Q: What does r2SCAN give for V solute at the Cu(111)∥bcc-Ta(110) CSL interface (most stable site, one solute atom per 0.78 nm², matched at 14:10 surface cells, rotated by 10.2°, Ta strained by 3.1% and -2.7%) (remark: an idealized interface, with no sites tried inside the Ta)?
A: The distance between the vanadium solute and its closest copper neighbor is 2.53 angstrom, the distance between the vanadium solute and its closest tantalum neighbor is 2.58 angstrom, the Bader partial charge of the V impurity atom is 0.79 e, the Hirshfeld spin moment of the V solute is 1.77 μB and the Voronoi cell volume of the V solute is 13.6 Å³.